When Sn₂CGe (P6₃mc) is calculated with PBEsol, the θD from the mean sound velocity is 275.2 K.
We ran r2SCAN on InGa2BSb3P (Cm) (-1% biaxial strain in the (010) plane) (remark: without LO-TO splitting) and found that its highest-frequency Γ mode without LO–TO splitting is 579 cm^-1.
When Sr2HgI4 (R-3m) is calculated with vdW-DF2, the C33 is 10.63 GPa, the C44 is 3.85 GPa and the VRH Poisson's ratio is 0.278.
We ran r2SCAN on AlBNP (Pmc2₁) and found that its θD from the mean sound velocity is 831.7 K.
When MgCdSn2Sb4 (I-4) is calculated with PBEsol, the volume per atom is 34.3 Å3/atom.
We ran MACE-MPA-0 (machine-learned potential) on Pd₃CuIn₂ (P4/mmm) and found that its lowest zone-center optical phonon frequency (negative if imaginary) is 71.27 cm^-1.
We ran PET-OMAD-S (machine-learned potential) on TiMo₃B₄ (Pmm2) and found that its polycrystalline shear modulus in the Voigt-Reuss-Hill approximation is 180.5 GPa, its Young's modulus (Voigt–Reuss–Hill average) is 440.9 GPa, its VRH Poisson's ratio is 0.221, its polycrystalline longitudinal sound velocity is 8.055 km/s, its transverse elastic wave velocity in the polycrystal is 4.821 km/s and its θD from the mean sound velocity is 734.1 K.
We ran r2SCAN+rVV10 on TaWSe3Te (P3m1) (-1.5% biaxial strain in the (0001) plane) and found that its DOS near EF (about ±0.2 eV) is 0.574 states/eV per atom, its ΔE vs. the undeformed cell is 7.070 meV atom⁻¹ and its average of the two in-plane principal stresses (tension taken as positive) is -3.160 GPa.
We ran MVS on Sc₆AlN₇ (Immm) and found that its hole effective mass (harmonic mean over directions) is 0.362 m_e.
We ran r2SCAN on Na₂Ag₂SeTe (P6̄m2) and found that its volume per atom is 24.2 Å3/atom.
When KCu4P3 (R-3m) is calculated with r2SCAN, the volume per atom is 17.3 Å3/atom.
When TiRhPtIn (I4̄m2) is calculated with vdW-DF-cx (remark: doubtful: it includes the strain energy of another functional's geometry), the formation enthalpy is -0.68 eV/atom.
We ran PBEsol on W₃Mo (Ama2) and found that its formation enthalpy is 0.09 eV/atom.
When Ga2SeS (R3m) (+2% biaxial strain in the (0001) plane) is calculated with r2SCAN+D3(BJ), the lattice parameter along the a axis is 3.739 Å, the unit-cell parameter c is 23.30 Å, the ρ_calc is 4.423 g/cm³, the nearest-neighbor distance averaged over all atoms is 2.410 Å, the minimum first-shell distance around Se is 2.450 Å and the distance from selenium to the furthest atom in its first coordination sphere is 2.450 Å.
When Li₂BaCaAs₂ (P3̄m1) is calculated with AM05, the volume per atom is 23.1 Å3/atom.
We ran PET-OMAD-S (machine-learned potential) on Mg2SeTe (R-3m) and found that its lowest zone-center optical phonon frequency (negative if imaginary) is 78.03 cm^-1.
When Ag₂Zn₃Al (R3̄m) is calculated with N12, the volume per atom is 15.6 Å3/atom.
When MoNbCN (P2₁/m) is calculated with HSE06, the computed VBM–CBM gap is 0.00 eV.
When La₂Cu₂Sn (Immm) is calculated with PBEsol (remark: without LO-TO splitting), the highest-frequency Γ mode without LO–TO splitting is 169 cm^-1.
We ran SCAN+rVV10 on Ba3STe2 (I4/mmm) and found that its hole effective mass (harmonic mean over directions) is 0.419 m_e.
When YIn₂AlN₄ (Pm) is calculated with PBEsol, the lowest zone-center optical phonon frequency (negative if imaginary) is 86.65 cm^-1.
When SrCa₂As₂ (P3̄m1) (in the unit cell of SrCa₂P₂) is calculated with HSE06, the computed VBM–CBM gap is 2.18 eV.
When CdHg2Zn2Se5 (R3m) is calculated with HSE06, the computed VBM–CBM gap is 0.68 eV.
When NaKH₂ (R3m) is calculated with PBEsol (remark: doubtful), the hole effective mass (harmonic mean over directions) is 1.168 m_e.